Within rev-vdW-DF2, CH3CH2I(ads) → CH3CHI(ads) + H(ads) on chd-precovered (1.9 nm⁻²) Ru(0001) (1.59 nm² cell, chd: 1,3-cyclohexadiene) (remark: this method missed its lab check on clean surfaces' barriers; only an estimate, as no saddle converged; the clean surface's cell may differ in width; the clean surface's value is doubtful; further bonds break past the saddle; the top lies below the separated reactants or products) is found to have a change in apparent activation energy relative to the clean surface, both measured from the gas phase of 0.66 eV.

Within optB88-vdW//rev-vdW-DF2, the reaction RhCp(CO)2* → Rh(CO)2* + (Cp)* on Rh(211) precovered with 11.2 H per nm² (1.78 nm² cell) (remark: the same calculation in rev-vdW-DF2 missed its lab check on clean surfaces' barriers; only an estimate, as no saddle converged; the clean surface's value is doubtful) is found to have a change in apparent activation energy relative to the clean surface, both measured from the gas phase of 1.65 eV.